First-principles data

the reaction RhO(Cp)* → RhO* + (Cp)* on Rh(211); harmonic transition-state theory on rev-vdW-DF2 (remark: this method missed its lab check on barriers; a bond is so stretched that an adsorbate may be little more than its pieces; the saddle has no imaginary mode on a rigid slab); lg(k_fwd/s⁻¹) at 200 °C 10.0; lg(k_fwd/s⁻¹) at 300 °C 10.5; lg(k_fwd/s⁻¹) at 400 °C 10.9
the gas-phase reaction [BeCl2]2 → 2 BeCl2; PBE0-D3(BJ) (remark: not checked against measurements); Δ_dissH(298 K) 113.7 kJ/mol; molar reaction entropy Δ_rS_m at 298 K and 1 bar 141 J/(mol K)
clean (100)-oriented TiN surface, TiCl4 adsorbed on a full inhibitor layer of aniline (bound by aniline → C6H6N* + ½ H2; 4.5 per nm²), less one molecule per cell,, 1.78 nm² supercell; transition-state theory on r2SCAN+rVV10 (remark: not checked against measurements; with estimated vibrations); Arrhenius activation energy of molecular desorption at 250 °C 2.68 eV; log10 of the prefactor of molecular desorption in s⁻¹ at 250 °C 18.2; lg(k_des/s⁻¹), molecular desorption, T = 150 °C -13.8; lg(k_des/s⁻¹), molecular desorption, T = 250 °C -7.6; lg(k_des/s⁻¹), molecular desorption, T = 350 °C -3.5
gaseous InH(NMe2), name: (dimethylamido)hydridoindium; ωB97M-V//ωB97X-D3(BJ) (remark: not checked against measurements); vertical ionization energy 7.58 eV; adiabatic ionization energy 6.45 eV; E(neutral) − E(anion) with both at the neutral equilibrium geometry 1.16 eV; EA_ad 1.67 eV; vertical detachment energy of the anion 1.96 eV
Ge DB with Ge_2O backbonding near the SiO₂/Ge(001) interface, z = 0.6 Å into Ge, with z = 0 at interface 1; HISS (remark: one site in one model; a metastable level in HSE06; the same calculation in HSE06 failed its lab check on Si and SiC); thermodynamic charge-state transition energy (+1/0) from the top of the germanium valence band 0.27 eV; thermodynamic charge-state transition energy (0/-1) from the top of the germanium valence band 0.31 eV
HfZrO₄ [Pc], F-for-O substitution, atomically ordered alloy, global-minimum geometry for each charge state q; DD-r2SCAN (remark: not checked against measurements); relaxation volume of the defect with charge 0 3.1 Å^3
isolated H⁰–Ar⁰ atom pair, b = 0 trajectory on the lowest electronic state found, as a function of relative translational energy; scalar-relativistic PBE0 (remark: not checked against measurements); distance of closest approach at 1 eV 1.663 Å; distance of closest approach at 3 eV 1.265 Å; distance of closest approach at 10 eV 0.892 Å; distance of closest approach at 30 eV 0.655 Å; distance of closest approach at 100 eV 0.4356 Å; distance of closest approach at 300 eV 0.2563 Å
the Σ11 (77-1)/(-5-57)[1-10] asymmetric tilt grain boundary in diamond-cubic Ge; HSE (remark: from thin grains and few k-points, so it can be tenths of an eV off; a lower structure may exist; may depend on the cell's size); calculated band gap 0.70 eV; E_HO − E_VBM(bulk) -0.18 eV; lowest unoccupied level relative to the bulk conduction band minimum -0.17 eV
Be-doped polar orthorhombic ZrO₂ (Pca2₁) with Be on 3.12% of cation sites and charge-compensating vacancies on 1.56% of O sites, (001) film, -2% biaxial strain, one Zr₃₁BeO₆₃ SQS; r²SCAN (remark: not checked against measurements); a-axis lattice constant 5.180 Å; cell length b 4.987 Å; lattice constant c 5.156 Å
CH₃OH(ads) → CH₂OH(ads) + H(ads) on Si-terminated C54-phase TiSi₂(111); harmonic transition-state theory on rev-vdW-DF2 (remark: this method missed its lab check on barriers); lg(k_fwd/s⁻¹) at 200 °C -0.8; lg(k_fwd/s⁻¹) at 300 °C 1.4; lg(k_fwd/s⁻¹) at 400 °C 3.1; log10 of the site-normalized backward rate constant in s⁻¹ at unit coverages, 300 °C 2.7; log10 of the reaction probability per gas-surface collision at 300 °C -11.2
[MoF₆]³⁻ trianion in the aqueous phase, oct., spin mult. 4; B3LYP-D4/C-PCM with no outer waters; ZPE 24.1 kJ/mol; harmonic frequency of the symmetric molybdenum–ligand stretching mode 466 cm-1; coordination number of the Mo center 6
Si₂Cl₆ adsorbed on the O-precovered (9.7 nm⁻²), Si-terminated (112) surface of tetragonal MoSi₂, surface cell area 1.24 nm²; optB88-vdW//rev-vdW-DF2 (remark: the same calculation in rev-vdW-DF2 missed its lab check on clean surfaces; the surface itself rearranges; the layer rearranges into a lower form than its reference; the search may have missed a lower arrangement of the layer; may include a further rebuilding of the surface); energy of adsorption (negative = exothermic) -0.89 eV; change in adsorbate binding energy from the clean surface (positive = weakened, negative = strengthened) -0.16 eV